{"compound": "Y2ScTe2", "space_group": "P4/mbm", "system": "(101) surface, 12.4 Å film", "method": "r²SCAN", "average nearest-neighbour interatomic distance [angstrom]": 3.015, "film thickness (nucleus to nucleus) [angstrom]": 12.29, "shortest interatomic distance d_min [angstrom]": 2.908}
{"compound": "SiC", "space_group": "Cm", "system": "(010) surface, 7.4 Å film", "method": "GGA-PBEsol", "average nearest-neighbour interatomic distance [angstrom]": 1.756, "film thickness (nucleus to nucleus) [angstrom]": 7.311, "shortest interatomic distance d_min [angstrom]": 1.445}
{"compound": "tetragonal Cu8P (100)", "space_group": "#139", "system": "15.1 Å film", "method": "TM", "DOS within ~0.2 eV of E_F [states/eV per atom]": 0.351}
{"compound": "tetragonal Ni5Mn2Cr", "space_group": "#139", "method": "PET-OMat-S (machine-learned potential)", "mean atomic volume [Å^3/atom]": 11.5}
{"compound": "tetragonal ZnNi9Ti2", "space_group": "#123", "system": "Va_Ni^{×} (site 2 of 4), 48-atom cell", "method": "GGA-PBEsol", "DOS within ~0.4 eV of E_F [states/eV per atom]": 0.858, "spin polarization near the Fermi level [%]": -15.32, "M_tot per cell [μ_B]": 3.377, "max. atomic spin moment m_s [μ_B]": 0.284}
{"compound": "rhombohedral Al6Ag (11-20)", "space_group": "#166", "system": "4.3 Å film", "method": "HSE06", "computed band-gap energy [eV]": 0.00}
{"compound": "cubic PtTbSb", "space_group": "#216", "method": "GGA-PBEsol", "unit cell dimension a [angstrom]": 6.539, "crystal density [g cm⁻³]": 11.30, "average nearest-neighbour interatomic distance [angstrom]": 2.831, "shortest interatomic distance d_min [angstrom]": 2.831}
{"compound": "alpha-Ga2O3", "space_group": "R-3c", "system": "(0001) surface, 6.7 Å film", "method": "HSE06@PBE", "computed E_g^dir [eV]": 4.812, "experiment": "bulk Ga2O3 (α (corundum), R-3c): smallest direct gap 5.3 eV"}